Compound; Symmetry; Functional; Result
YZrN2; R-3m; r2SCAN; 300 K resistivity of 8-nm-wide square nanowires calculated with the r²SCAN functional 28.5 μΩ-cm
BeGeAs2; I-42d; r2SCAN; "lattice thermal conductivity along the a axis at 300 K from the Boltzmann transport equation with r2SCAN 46.46 W/mK; lattice thermal cond. κ_latt ∥ b (T = 300 K, r2SCAN, Boltzmann eq.) 46.46 W/mK; κph ∥ c (300 K, BTE, r2SCAN) 45.25 W/mK; phonon mean free path at 50% cumulative lattice thermal conductivity at 300 K (BTE, r2SCAN) 328.6 nm; κL (avg., isotopically pure, 300 K, r2SCAN-BTE) 48.78 W/mK; four-phonon contribution to the total scattering rate of heat-carrying phonons at 300 K (r2SCAN) 6 %"
Ag3VTe4; P-43m, cubic; r2SCAN+rVV10; E_form -0.14 eV atom⁻¹
Sc4C2As; Cmcm, orthorhombic; r2SCAN; ⟨σ_abs⟩/V over the 400–700 nm band for a small sphere in H₂O 11.9 μm² per μm³
Ta3Te2; I4/mmm; r2SCAN+rVV10, quasi-harmonic to first order; thermodynamic Gruneisen parameter γth at T = 300 K from the r2SCAN meta-GGA 0.82
Ba4HfAs4; P42/nmc; r2SCAN+rVV10; "maximum M2 (longitudinal acoustic mode) 32.10 10⁻¹⁵ s³/kg; highest value of the Brillouin figure n⁷p²/(ρv) 934 10⁻⁹ m² s/kg; pressure coefficient of the mean refractive index 20.14 10⁻³ per GPa; max. stress optical coefficient (SOC) 18.28 per TPa"
CaCuSb; P63/mmc; r2SCAN; net magnetization 0.00 μB per atom
YAl2Si2; P-3m1; time-dependent r2SCAN; main peak position of the TDDFT energy-loss function 15.8 eV